First-principles data

tetragonal Cs2PdHgBr6 (space group #139), uniaxial [100] strain of -3%, laterally clamped; DFT-PBEsol; calculated Eg (direct): 0.711 eV
cubic Y2Zr2S7 (space group #227); DFT-HSE06; calculated Eg (direct): 1.707 eV
tetragonal LiCu2InTiSe4 (space group #111); AK13; calculated Eg (direct): 1.781 eV
trigonal Ga2Sc4N3P3 (space group #156); DFT-HSE06; calculated Eg (direct): 0.967 eV; hole eff. mass (directional harmonic avg.): 0.355 m_e